DFT results

ordered ZnGeAs0.5P1.5 in C2 (under 4.5 GPa) was studied in PBE+D3, where its hole effective mass (harmonic mean over directions) equals 0.195 m_e. ScTaO4 in P-4m2 was studied in PBE, where its hole effective mass (harmonic mean over directions) equals 1.245 m_e. Within r2SCAN, ordered Al0.5In0.5N in P-4m2 is found to have a hole effective mass (harmonic mean over directions) of 0.387 m_e. Within rev-vdW-DF2, TiSi2O6 in C222 (at 4 GPa) is found to have a hole effective mass (harmonic mean over directions) of 1.930 m_e. ordered Sc0.5In0.5N in P4/mmm (uniaxial ε_[110] = +1%, ε_⊥ = 0) was studied in PBEsol (remark: doubtful), where its hole effective mass (harmonic mean over directions) equals 0.520 m_e. Experiment gives unstrained GaN (wurtzite, P63mc) a hole mass of 0.8 m_e. Within PW91, rocksalt GaN in Fm-3m (-0.8% uniaxial strain parallel to [111]) is found to have a hole effective mass (harmonic mean over directions) of 0.649 m_e. AlBN2 in P-6m2 (under 2 GPa) was studied in MS2, where its hole effective mass (harmonic mean over directions) equals 1.797 m_e. Within PBE, ordered Ge0.5Si0.5O2 in Cmmm (under 2 GPa) is found to have a hole effective mass (harmonic mean over directions) of 1.307 m_e.